* (111) platinum surface (space group Fm$\bar{3}$m), 16.0 Å film: DFT-PBE density of states within about 0.2 eV of the Fermi level 1.967 states/eV per atom
* B2 MgY (space group Pm-3m), La substituting for Y, 1 in 16: DFT (LDA) density of states within about 0.4 eV of the Fermi level 1.041 states/eV per atom